Calculated properties

## orthorhombic Ti20Ga7Sn8 (#51)
r²SCAN results
shear modulus: 80 GPa
E-modulus: 197 GPa